| Crystal | Symmetry | Case | Method | Remark | Result |
|---|---|---|---|---|---|
| ligand-exchange pathway from WF$_{6}$ + Si$_{2}$H$_{6}$ to WHF$_{5}$ + SiH$_{3}$SiH$_{2}$F in the gas phase | - | - | PBE0-D3(BJ)//ωB97X-D3(BJ) | not checked against measurements | activation enthalpy at 298 K (from separated reactants, singlet path) 109.1 kJ/mol |
| Cl substituting for Al at the coincidence interface of Al3Sc(111) with N-terminated WC-type TaN(0001) | - | one solute atom per 0.87 nm², matched at 1:4 surface cells, rotated by 0°, TaN strained by -1.6% and -1.6% | RPBE | the same calculation in r2SCAN missed its lab check; an idealized interface, with no sites tried inside the TaN; the fracture surfaces are metastable; the conductor would break within itself first | Rice-Wang change in the work of separation per solute atom (negative if embrittling) (solute on the TaN fracture surface) -2.74 eV |
| α-cristobalite SiO2(101) with 4.9 single silanols per nm² | - | band of the O-H stretch of weakly hydrogen-bonded OH bonded to Ga and Si (one mode per cell) at the reacting site after the step O-H* + GaMe3 → O-GaMe2* + CH4, 1.6 nm² cell | DFT-PBEsol | such values missed their lab check in r2SCAN+rVV10; the product may have lower forms | harmonic wavenumber 3383 cm-1 |
| Sc + Pb system (two neutral atoms in free space) | - | spin-polarized (unrestricted), lowest state found | scalar-relativistic ωB97M-V | unlike r2SCAN's | net number of unpaired spins (0.45 Å apart) 1; net number of unpaired spins (2.4 Å apart) 3; net number of unpaired spins (2.6 Å apart) 3 |
| gaseous CoCl2(PH3)⁺ | - | quintet, cation of: dichloro(phosphine)cobalt | ωB97X-D3(BJ) | a ground state's spin is unsure | Hirshfeld charge on the Co atom 0.49 e; Hirshfeld charge on each Cl atom 0.00 e; Hirshfeld charge on the phosphine ligand 0.51 e; Hirshfeld spin population on the Co atom 2.91; Hirshfeld spin population on each Cl atom 0.45; Hirshfeld spin population on the phosphine ligand 0.19 |
| unsupported 6-cation-layer (010) slab cleaved from ferroelectric o-ZrO$_{2}$ (Pca21) | - | biaxially strained by +3%, bare surfaces, polar axis [001] | r2SCAN+rVV10 | not checked against measurements | energy of the equally strained crystal that it was cut from relative to the bulk monoclinic (P21/c) phase without strain 101.2 meV per cation |
| the reaction Ti(N(CH3)2)2Cl* → Ti(N(CH3)2)2* + Cl* on Al-terminated γ-TiAl(110) | - | - | optB88-vdW//rev-vdW-DF2 | this method puts whole depositions too far uphill | reaction energy (each species adsorbed separately) 0.51 eV |
| In-Zn-O in the amorphous phase (In:Zn at. ratio 2:1) | - | Zn atom (neighbours O at 2.04, 2.04, 2.07 and 2.20 Å; H at 1.72 Å; nearest metal Zn at 2.86 Å; 1.72 Å from the defect) at an O vacancy holding two H (charge +2; as one H on metal and a hydroxyl; the missing O was bonded to 2 In and 2 Zn; nearest metals In at 2.0 Å, Zn at 2.1 Å, In at 2.7 Å, Zn at 3.3 Å and Zn at 3.4 Å) | r2SCAN ΔSCF | not checked against measurements; a learned potential made the glass; without the cell's charged background, about 0.2 eV higher per unit of positive charge | core-level Zn 2p binding-energy shift (relative to its element's mean in the defect-free film) 0.00 eV |
| In-Ga-O in the amorphous phase (In:Ga at. ratio 1:1) | - | O atom (neighbours Ga at 1.92 Å (which has 4 O), In at 2.12 Å (5 O), In at 2.15 Å (5 O); 2.53 Å from the defect) at an O vacancy (charge 0; the missing O was bonded to 3 Ga; nearest metals Ga at 1.5 Å, Ga at 1.7 Å, Ga at 2.5 Å, In at 3.0 Å and Ga at 3.3 Å) | r2SCAN with a full core hole | such values missed their lab check; a learned potential made the glass | shift of the onset of the O K-edge absorption (relative to the same atom without the defect) 0.06 eV; shift of the centroid of the O K-edge absorption (relative to the same atom without the defect) -0.03 eV |
| GaN | - | point defect Ge$_{N}$, most favourable atomic arrangement for each defect charge | DD-r2SCAN | not checked against measurements | transition level above valence band (0/-1) 2.14 eV; pressure coefficient of the transition level's height above the valence band (0/-1) 8 meV/GPa; pressure coefficient of the transition level's depth below the conduction band (0/-1) 30 meV/GPa |
| Ru | P6$_{3}$/mmc | migration of a substitutional Ge impurity atom into a neighboring V_Ru, 2.7 Å hop along (1, 1, 0) in fractional coordinates | PBEsol + a wind-force scattering model | the same calculation in r2SCAN missed its lab check; its sign is often wrong in transition metals | electron-wind coefficient K, the wind's effective charge times the resistivity (negative if pushed along the electron flow) (current along the jump) 85 μΩ cm |
| anosovite-type Ta$_{3}$N$_{5}$ | - | point defect Ti$_{i}$ | DFT-r2SCAN | - | distance from the Ti atom to its nearest neighbour, N (charge +4) 2.10 Å; distance from the Ti atom to its nearest neighbour, N (charge +3) 2.21 Å; distance from the Ti atom to its nearest neighbour, N (charge +2) 2.22 Å; distance from the Ti atom to its nearest neighbour, N (charge +1) 2.23 Å; distance from the Ti atom to its nearest neighbour, N (charge 0) 2.19 Å |